Calculated properties

1. (010) ordered Sn0.25Si0.75 surface in Fmm2, 19.2 Å film, hydrogen-capped: r²SCAN calculated band gap 0.60 eV
2. HfZr2TiO8 (hafnium zirconium titanium oxide) in I-4, vanadium dopant on a titanium site, 1 in 4: r²SCAN substitution energy 2.30 eV